{"compound": "thermal ALD of NiSi on Ni/Si-terminated NiSi(010) (axes b < a < c) from NiCp2, then SiH3N(CH3)2", "system": "doses: 10 Pa for 2 s then 100 Pa for 10 s, with 5 s purges", "method": "a mean-field microkinetic model on RPBE//rev-vdW-DF2 (worse than guessing on published processes)", "remark": "this model missed its lab check; may include a sideways shift of the top layer, which this method favours; growth from the precursor alone may be false; the model has no sink for the precursor's carbon, so any that stays limits growth; no growth of NiSi; that may be false, as this functional puts deposition too far uphill", "net Ni gain per ALD cycle at a substrate temperature of 200 °C [atoms/nm²]": 0.0074, "net Si gain per ALD cycle at a substrate temperature of 200 °C [atoms/nm²]": 0.015, "net Ni gain per ALD cycle at a substrate temperature of 400 °C [atoms/nm²]": 0.022, "net Si gain per ALD cycle at a substrate temperature of 400 °C [atoms/nm²]": 0.045}